Computed values

Ca4Pd3Cu (Pmm2), point defect Si(i)
functional: r2SCAN meta-GGA
remark: with one Pd atom pushed out of its site, with the framework broken
binding energy of one added Si atom: 0.02 eV

Nb3C (Pmmn), point defect Si(i)
functional: r2SCAN meta-GGA
remark: with one C atom pushed out of its site, with the framework broken
binding energy of one added Si atom: -2.28 eV

Zr2TiN (Immm), point defect Si(i)
functional: r2SCAN meta-GGA
binding energy of one added Si atom: -0.85 eV
volume that one added Si atom takes up: 18.5 Å³
change of the cell's net moment with one Si atom added: 0.00 μB

MAX-phase V2GaC, point defect Si(i)
functional: r2SCAN meta-GGA
binding energy of one added Si atom: -2.60 eV
volume that one added Si atom takes up: 12.8 Å³
change of the cell's net moment with one Si atom added: 0.00 μB

ScRhAl5 (P4/mmm), point defect Si(i)
functional: r2SCAN meta-GGA
remark: with one Al atom pushed out of its site, sensitive to the k-mesh, with the framework broken
binding energy of one added Si atom: -1.77 eV

Y2Ru2O7 (Fd-3m), interstitial Si
functional: r2SCAN meta-GGA
binding energy of one added Si atom: 1.15 eV
volume that one added Si atom takes up: 13.3 Å³
change of the cell's net moment with one Si atom added: 2 μB

Co5Ga (C2/m), point defect Si(i)
functional: r2SCAN meta-GGA
remark: with the framework broken
binding energy of one added Si atom: -2.33 eV

Ta2V3C4 (C2/m), interstitial Si
functional: r2SCAN meta-GGA
binding energy of one added Si atom: -4.21 eV
volume that one added Si atom takes up: 18.9 Å³
change of the cell's net moment with one Si atom added: 0.00 μB

CoGa2Al6 (P-62m), point defect Si(i)
functional: r2SCAN meta-GGA
remark: with the framework broken
binding energy of one added Si atom: -0.32 eV

Ni7B3 (P63mc), point defect Si(i)
functional: r2SCAN meta-GGA
remark: with one B atom pushed out of its site, with the framework broken
binding energy of one added Si atom: -0.74 eV

HgCdTe2 (P-4m2), point defect Si(i)
functional: r2SCAN+rVV10
binding energy of one added Si atom: -2.41 eV
volume that one added Si atom takes up: 32.5 Å³
change of the cell's net moment with one Si atom added: 0.00 μB

CdZn4Te4Se (Imm2), point defect Si(i)
functional: r2SCAN+rVV10
binding energy of one added Si atom: -3.41 eV
volume that one added Si atom takes up: 29.4 Å³
change of the cell's net moment with one Si atom added: 0.00 μB